At the HSE06 level, interstitial O in monoclinic HfO2 (P21/c) (net spin 1 μB at charge +1 and 0 μB at charge 0) (remark: one vibration describes it poorly; from an extrapolated curve; such barriers missed their lab check, and real ones can be far lower) shows a Marcus barrier height for electron trapping at the defect with charge +1 of 1.74 eV. At the HISS level, the vacancy-H pair (V_{Ga}–H_{i}) in GaN (gallium mononitride) (N↑ − N↓ equivalent to 2 μB at q = 0 and 1 μB at q = -1) (remark: the spin is unsure; such barriers missed their lab check, and real ones can be far lower) shows a Marcus barrier height for electron trapping at the defect with charge 0 of 0.85 eV and a nonradiative hole capture barrier in the Marcus approximation, charge state -1 before capture of 0.35 eV. According to HISS, an Ir-for-Al substitution (Ir_{Al}) in α-aluminium oxide (N↑ − N↓ equivalent to 1 μB at q = -1 and 2 μB at q = -2) (remark: one charge is never the lowest (negative U); the spin is unsure; from an extrapolated curve; such barriers missed their lab check, and real ones can be far lower) has a Marcus barrier height for electron trapping at the defect with charge -1 of 0.01 eV. At the r2SCAN level, Tc on the Ga site in β-Ga₂O₃ (on the Ga site with 6 O neighbours at a mean 2.00 Å, net spin 3 μB at charge +1 and 2 μB at charge 0) (remark: the host also self-traps holes; from an extrapolated curve; such barriers missed their lab check, and real ones can be far lower) shows a nonradiative hole capture barrier in the Marcus approximation, charge state 0 before capture of 1.49 eV. At the r2SCAN level, the Nb interstitial (Nb_{i}) in Si (elemental silicon) (N↑ − N↓ equivalent to 3 μB at q = +2 and 2 μB at q = +1) (remark: such barriers missed their lab check, and real ones can be far lower) shows a Marcus barrier height for electron trapping at the defect with charge +2 of 1.92 eV, a classical barrier to hole trapping by the defect in charge state +1, from configuration-coordinate curves of 0.02 eV and a nonradiative hole capture barrier in the Marcus approximation, charge state +1 before capture of 0.01 eV. At the DD-r²SCAN level, the Hf-vacancy pair (Hf_{In}–V_{O}) in monoclinic InGaZnO4 (indium gallium zinc oxide) (P2/m, monoclinic) (In and O sites in an ordered cation arrangement, the In site with 6 O neighbours (mean distance 2.19 Å), the O site with 3 In + 1 Zn (mean distance 2.12 Å), net moment of 1 μB in charge state +2 and 0 μB in charge state +1, taking the metastable configuration of charge state +2) (remark: one charge is never the lowest (negative U); the pair isn't bound at some charges; one vibration describes it poorly; such barriers missed their lab check, and real ones can be far lower) shows a Marcus barrier height for electron trapping at the defect with charge +2 of 0.00 eV, a classical barrier to hole trapping by the defect in charge state +1, from configuration-coordinate curves of 0.65 eV and a nonradiative hole capture barrier in the Marcus approximation, charge state +1 before capture of 0.60 eV. At the HISS level, a Pt-for-Si substitution (Pt_{Si}) in alpha-quartz silicon(IV) oxide (P3221, trigonal) (N↑ − N↓ equivalent to 2 μB at q = 0 and 1 μB at q = -1) (remark: such barriers missed their lab check, and real ones can be far lower) shows a nonradiative hole capture barrier in the Marcus approximation, charge state -1 before capture of 1.69 eV. At the DD-r²SCAN level, interstitial Mn in zinc-blende SiGe (F-43m) (an ordered alloy, net spin 4 μB at charge +1 and 3 μB at charge 0) (remark: the spin is unsure; such barriers missed their lab check, and real ones can be far lower) shows a Marcus barrier height for electron trapping at the defect with charge +1 of 0.10 eV and a nonradiative hole capture barrier in the Marcus approximation, charge state 0 before capture of 1.34 eV. At the DD-r²SCAN level, a Te-for-O substitution (Te_{O}) in monoclinic zirconium oxide (P21/c, monoclinic) (O site surrounded by 3 Zr atoms averaging 2.09 Å away, m_tot(q = +8) = 0 μB, m_tot(q = +7) = 1 μB) (remark: it has rearranged away from the named sites; one charge is never the lowest (negative U); an unsure charge correction; one vibration describes it poorly; other motions may carry the capture; such barriers missed their lab check, and real ones can be far lower) shows a Marcus barrier height for electron trapping at the defect with charge +8 of 0.25 eV. At the HSE06 level, the Rh interstitial (Rh_{i}) in 4H-carborundum (N↑ − N↓ equivalent to 1 μB at q = +2 and 2 μB at q = +1) (remark: the spin is unsure; the carrier changes its orbital on the way; such barriers missed their lab check, and real ones can be far lower) shows a Marcus barrier height for electron trapping at the defect with charge +2 of 1.43 eV and a nonradiative hole capture barrier in the Marcus approximation, charge state +1 before capture of 0.27 eV. At the DD-r²SCAN level, an As antisite on the Ga site (As_{Ga}) in GaAs (gallium monoarsenide) (N↑ − N↓ equivalent to 0 μB at q = +2 and 1 μB at q = +1) (remark: such barriers missed their lab check, and real ones can be far lower) shows a Marcus barrier height for electron trapping at the defect with charge +2 of 0.93 eV, a classical barrier to hole trapping by the defect in charge state +1, from configuration-coordinate curves of 0.12 eV and a nonradiative hole capture barrier in the Marcus approximation, charge state +1 before capture of 0.10 eV. At the HSE06 level, an Au-for-Si substitution (Au_{Si}) in beta-trisilicon tetranitride (P63/m, hexagonal) (N↑ − N↓ equivalent to 1 μB at q = 0 and 0 μB at q = -1) (remark: the spin is unsure; such barriers missed their lab check, and real ones can be far lower) shows a nonradiative hole capture barrier in the Marcus approximation, charge state -1 before capture of 0.16 eV.